Computed values

## 1T-nickel ditelluride in P-3m1, trigonal
PET-OMat-S (machine-learned potential) results
remark: doubtful: it includes the strain energy of another functional's geometry
structural energy difference relative to the Pa-3 form: -44.76 meV/atom